DFT results

At the r2SCAN meta-GGA level, a Ga atom (bonded to 4 O; 3.33 Å from the defect) at an O vacancy holding one H (charge +1; as H on metal; the missing O was bonded to 1 In, 1 Ga and 1 Zn; nearest metals In at 2.1 Å, Zn at 2.4 Å, Ga at 3.3 Å, In at 3.5 Å and Zn at 3.7 Å) in low-density a-InGaZnO4 (ρ = 5.24 g/cm³) (remark: not checked against measurements; a learned potential made the glass; includes a lasting rearrangement of the glass; without the cell's charged background, about 0.2 eV higher per unit of positive charge; with the core hole its sign may differ) shows an initial-state Ga 1s binding energy relative to the average for gallium in the defect-free film of 0.63 eV and an initial-state Ga 1s core-level binding energy shift relative to the same atom in the defect-free structure of 0.34 eV.